Calculated properties

Calculations on rhombohedral CuGePTe (R3m, #160) with SevenNet-0 (machine-learned potential) yield a second-order elastic constant C44 of 7.66 GPa and a ν_VRH of 0.452. Calculations on Ca2ThS4 (Cmmm) (-4.5% uniaxial strain along [001]) with r²SCAN+D3(BJ)-ATM yield a strain energy per atom of 16.88 meV per atom and an axial stress under uniaxial loading (tensile positive) of -4.442 GPa. With DFT (LDA), we obtain for trigonal AlInCaCl6 (P312, #149) a Hill-averaged shear modulus G_H of 6.99 GPa, a Hill-averaged Young's modulus of 19.05 GPa, a second-order elastic constant C11 of 45.88 GPa, a second-order elastic constant C12 of 32.13 GPa, a second-order elastic constant C13 of 18.45 GPa and a second-order elastic constant C33 of 18.83 GPa. With DFT-PBEsol, we obtain for BaSr2ZnSi2O8 (P-3m1) a lowest optical phonon frequency at Γ (imaginary shown as negative) of -38.69 1/cm, a mean electronic dielectric constant ε_∞ of 3.552, a n_∞ (orientational average) of 1.885 and a signed birefringence (n_ε − n_ω) of 0.051. With mTASK, we obtain for YSc2InN4 (P4/mmm) a calculated band gap E_g of 0.96 eV. With DFT-r2SCAN, we obtain for B7P2Bi3Sb2 (R3m) (at 5 GPa) a cell length a of 3.596 Å, a unit-cell edge length c of 61.90 Å, a crystallographic density D_x of 7.242 g/cm³, a mean NN distance of 2.130 Å, a min. Bi–1NN distance of 2.251 Å and a maximum first-shell Bi–neighbour separation r_max of 2.356 Å. With DFT-PBEsol, we obtain for rhombohedral SnBaSc2O6 (R3, #146) (same cell size and shape as Sc2PbSnO6) a calculated band gap E_g of 3.04 eV. With DFT-PBEsol, we obtain for tetragonal Ga3PtLa (I4mm, #107) an in-plane ρλ product of 13.77 10⁻¹⁶ Ω m², a c-axis resistivity–mean free path product of 17.92 10⁻¹⁶ Ω m², a ν_VRH of 0.329, a longitudinal sound speed in the polycrystalline material of 4.044 km/s, a shear sound speed (polycrystalline) of 2.041 km/s and an elastic Debye temperature θ_D of 252.6 K.